Simulation summary

We ran rigid-ion Morse (force field) on Sr2CaMgO4 [I-4m2] (remark: doubtful: the cell and its end members may not have kept one structure) and found that its energy of mixing from SrCaO2 and SrMgO2 in the I41/amd structure is 18.65 meV/atom.